crystal  space group  case  functional  remark  result
monoclinic copper germanium sulfide  -  -  MACE-MPA-0 (machine-learned potential)  -  cell volume per atom 19 Å^3/atom
orthorhombic Ca2PF  Pmmn, No. 59  +3% biaxial (001) strain at constant perpendicular cell length  MACE-MPA-0 (machine-learned potential)  without LO-TO splitting  highest Γ-point phonon frequency 279 1/cm
cubic Ti2NbPd  Fm-3m, No. 225  -  DFT (r2SCAN)  -  resistivity ρ at 300 K 43 micro-ohm cm
trigonal YCu2P2  P-3m1, No. 164  -  PET-MAD-S 1.6 (machine-learned potential)  -  elastic stiffness constant C44 56.42 GPa; Poisson's ratio (Hill) 0.264; isotropic aggregate VP 5.669 km s⁻¹; polycrystalline transverse sound velocity 3.211 km s⁻¹; θD from elastic constants 414.5 K